First-principles data

## beta-Si3N4, pair made of B incorporated on the Si sublattice and P incorporated on the Si sublattice, charge state +1, total spin 1/2, approximate point group C1
r²SCAN on HSE06 geometries results
spin population summed over all B atoms: -0.01 electrons
spin population summed over all N atoms: 1.02 electrons
spin population summed over all P atoms: 0.00 electrons
spin population summed over all Si atoms: -0.01 electrons

## cubic BN, O incorporated on the N sublattice, spin-1/2 center with charge 0 and near-T_d symmetry
DD-PBE0 on HSE06 geometries results
remark: this charge is never the stable one; may not be the lowest state of this charge; not fully relaxed; the cell is far too small for this state
spin population summed over all B atoms: 0.75 electrons
spin population summed over all N atoms: 0.23 electrons
spin population summed over all O atoms: 0.02 electrons

## zinc-blende SiGe (F-43m, cubic), pair made of B incorporated on the Ge sublattice and a Si vacancy, ordered alloy, charge state -1, S = 1, approximate C3v symmetry
DD-PBE0 on HSE06 geometries results
remark: the ground state is unsure
spin population summed over all B atoms: 0.00 electrons
spin population summed over all Ge atoms: 1.28 electrons
spin population summed over all Si atoms: 0.71 electrons

## alpha-quartz SiO2 (P3221), B on Si's site next to Sn on Si's site, charge 0, spin 1/2, about C1 symmetry
DFT-HSE06 results
spin population summed over all B atoms: -0.02 electrons
spin population summed over all O atoms: 1.02 electrons
spin population summed over all Si atoms: 0.00 electrons
spin population summed over all Sn atoms: 0.00 electrons

## diamond cubic Si (Fd-3m, cubic), B at an interstitial site, 0 charge state, S = 1/2, symmetry close to Cs
r²SCAN on HSE06 geometries results
remark: this charge is never the stable one
spin population summed over all B atoms: 0.36 electrons
spin population summed over all Si atoms: 0.64 electrons

## sinoite (Si2N2O), pair made of B incorporated on the Si sublattice and H at an interstitial site, charge state -1, total spin 1/2, approximate point group C1
r²SCAN on HSE06 geometries results
remark: this charge is never the stable one
spin population summed over all B atoms: 0.00 electrons
spin population summed over all H atoms: 0.83 electrons
spin population summed over all N atoms: 0.10 electrons
spin population summed over all O atoms: 0.07 electrons
spin population summed over all Si atoms: 0.00 electrons

## 4H-SiC, pair made of B incorporated on the Si sublattice and B incorporated on the Si sublattice, 4H polytype, q = -1, S = 1/2, Si(h)–Si(h) sites, near-C1 symmetry
DD-PBE0 on HSE06 geometries results
spin population summed over all B atoms: 0.04 electrons
spin population summed over all C atoms: 0.89 electrons
spin population summed over all Si atoms: 0.07 electrons

## wurtzite GaN (P63mc, hexagonal), pair made of B incorporated on the Ga sublattice and a Ga vacancy, charge state -2, total spin 1/2, approximate point group C1
DD-PBE0 on HSE06 geometries results
spin population summed over all B atoms: -0.01 electrons
spin population summed over all Ga atoms: 0.00 electrons
spin population summed over all N atoms: 1.01 electrons

## baddeleyite-type HfO2, B at an interstitial site, charge state +2, total spin 1/2, approximate point group C1
DFT-HSE06 results
remark: this charge is never the stable one
spin population summed over all B atoms: 0.50 electrons
spin population summed over all Hf atoms: 0.16 electrons
spin population summed over all O atoms: 0.34 electrons